Formula; Case; Functional; Remark; Result
interstitial Cl in amorphous In-Ga-Zn oxide (In:Ga:Zn = 1:3:6); charge -1, as a chloride ion, with Cl bonded to Zn at 2.43 Å, Ga at 2.51 Å, Zn at 2.79 Å; r2SCAN; a learned potential made the glass; "maximum harmonic wavenumber ν̃_max of the defect atoms, host held fixed 246 cm-1; atoms-in-molecules (AIM) charge on that chlorine atom -0.70 e"
extra H2O (molecular or dissociated to form two hydroxyls) in amorphous In₂O₃; charge 0, as two hydroxyls, with O bonded to In at 2.15 Å, In at 2.17 Å, In at 2.19 Å, and O bonded to In at 2.14 Å, In at 2.17 Å; r2SCAN; a learned potential made the glass; "maximum harmonic wavenumber ν̃_max of the defect atoms, host held fixed 3424 cm-1; mean Bader charge on those oxygen atoms -1.29 e"